Formula, Case, Theory, Remark, p contribution to the site's PAW-sphere spin magnetisation [electrons]
monoclinic HfO2, "substitutional Si on the Hf site complexed with a N interstitial (Si_Hf–N_i), charge 0, spin 1/2, about C1 symmetry, nucleus: O with 1 Si at 1.68 Å and 2 Hf at 2.14 to 2.20 Å, 2.68 Å from the atom with the most spin", HSE, this charge is never the stable one, 0.010
α-quartz SiO2, "substitutional Ga on the Si site complexed with substitutional N on the O site (Ga_Si–N_O), charge -1, spin 1/2, about C1 symmetry, nucleus: N with 1 Si at 1.69 Å and 1 Ga at 1.87 Å, part of the defect and with the most spin", HSE, -, 0.553